Simulation summary

Cd3S2Se (R3m, no. 160) by HSE12s => calculated smallest direct gap 1.798 eV, harmonic average of the effective mass of holes over crystal directions 0.393 m_0